Within HISS+SOC, Si3GeS8 [I-42m] (remark: doubtful: it includes the strain energy of another functional's geometry) is found to have an energy of mixing from GeS2 and SiS2 in the P42/nmc structure of -0.865 meV/atom.